## Ba3NbSb2NTe [Pnma, No. 62], gap: HSE06, wavelength: 589, thickness: 100
r2SCAN with independent particles and HSE06's gap, at long wavelengths results
n(0) (IPA): 2.82
static birefringence Δn (IPA): 0.367

## CaGeP2S6 [P21]
r2SCAN+rVV10 results
enthalpy of formation: -0.76 eV per atom

## lead bromide [Fm-3m, No. 225]
r2SCAN meta-GGA results
total magnetic moment per atom: 0.00 Bohr magnetons per atom

## BaCuO3 [Pm-3m, No. 221]
r2SCAN+rVV10 results
enthalpy of formation: -1.53 eV per atom